Calculated properties

Crystal; Case; Theory; Remark; net number of Al atoms deposited per unit area per cycle at 400 °C [atoms/nm²]; net number of Ni atoms deposited per unit area per cycle at 400 °C [atoms/nm²]
thermal ALD of Ni2Al3 on Al-terminated Ni2Al3(10-11) from Ni(CH2CHCH2)2, then Al(CH3)2Cl, then H2; doses: 10 Pa for 2 s then 100 Pa for 10 s then 100 Pa for 10 s, with 5 s purges; a mean-field microkinetic model on rev-vdW-DF2 (worse than guessing on published processes); "this model missed its lab check; growth from the precursor alone may be false; the precursor already loosens a ligand as it lands; the model has no sink for the precursor's carbon, so any that stays limits growth; growth, with solid C favoured; the co-reactant alone keeps depositing its own metal"; 6.2; 3.8